{"formula": "MgLaIrGe2", "case": "(100) slab, about 12 Å thick, with Sc for the outermost La", "xc": "GGA-PBEsol", "average DOS within approximately ±0.2 eV of the Fermi level [states/eV per atom]": 0.518}
{"formula": "MgSc5Zn4", "sg": "P4/mmm", "case": "(110) surface, 9.3 Å film", "xc": "BEEF-vdW", "average DOS within approximately ±0.2 eV of the Fermi level [states/eV per atom]": 1.306}